Q: What does DFT-LDA give for the (010) TiHfSi2O8 surface [Immm, no. 71] (9.4 Å thin film)?
A: The conduction band minimum below the vacuum level is 6.85 eV.

Task: estimate the MACE-MPA-0 (machine-learned potential) result for the (110) ZnAgPtSc surface [F-43m, no. 216] (11.3 Å thin film).
Answer: surface energy γ 0.91 J m⁻²

Q: What does HSE06 hybrid DFT give for Co substituting for Fe in Zr5FeSb3 [P63/mcm] (1 in 4) (remark: doubtful)?
A: The net μ_spin per cell is 7.936 μB.

Q: What does GGA-PBEsol give for Pb2HgMgS2Se2 [P2/m, no. 10]?
A: The average bond length from Hg to its 6 closest atoms is 2.821 Å.

Task: estimate the r²SCAN0 result for IrRb2O2F4 [C2/m, no. 12] (remark: doubtful).
Answer: calculated largest energy gap near the Fermi level 2.711 eV

Q: What does GGA-PBEsol give for Au_Zn in AlZn2AgS4 [I-42m, no. 121] (1/8 substitution)?
A: The substitution energy E_sub is 2.55 eV.

Q: What does PET-OMat-S (machine-learned potential) give for In substituting for Sn in Zn2SnSe4 [I-4] (1 in 5)?
A: The substitution energy E_sub is 0.12 eV.

Q: What does PET-OMat-S (machine-learned potential) give for CrTiN [P4/nmm, no. 129]?
A: The single-crystal elastic constant C44 is 124.4 GPa, the VRH Poisson's ratio is 0.243, the aggregate compressional wave velocity VP is 8.484 km s⁻¹, the vt (polycrystal) is 4.943 km s⁻¹ and the Debye temperature from elastic wave velocities is 746.0 K.

Task: estimate the r²SCAN+SOC result for the (100) Au5Ta surface [C2/m, no. 12] (17.9 Å thin film) (remark: doubtful: it includes the strain energy of another functional's geometry).
Answer: surface energy γ 1.05 J m⁻²

Task: estimate the GGA-PBEsol result for the (110) Rb3BAs2 surface [C2/c, no. 15] (6.5 Å thin film).
Answer: surface energy γ 0.21 J m⁻²

Q: What does r2SCAN meta-GGA give for MoTi3ZrC4 [Cm, no. 8]?
A: The formation energy from the elements is -0.81 eV/atom.

Task: estimate the LDA+U result for Cu2CrS4 [P-42m].
Answer: calculated minimum direct band gap 0.734 eV

Task: estimate the r2SCAN meta-GGA result for V_Sn[0] in Sn2CuPd5 [Pbam, no. 55] (calculated in a cell of 32 atoms).
Answer: average outward displacement of the defect's nearest neighbors -0.032 Å and maximum displacement of a host atom from its unrelaxed position 0.098 Å

Task: estimate the v2-sregTM result for InCr4NiSe8 [F-43m] (remark: doubtful).
Answer: DOS near EF (about ±0.4 eV) 0.340 states/eV per atom, DOS spin polarization near EF 81.87 % and largest atomic spin magnetic moment 2.950 μB

Q: What does GGA-PBEsol give for SnVS4 [P21/c, no. 14]?
A: The bulk modulus is 59 GPa.

Task: estimate the r2SCAN meta-GGA result for the (001) SnSr2S3 surface [C2/c, no. 15] (4.0 Å thin film).
Answer: surface energy γ 0.60 J m⁻²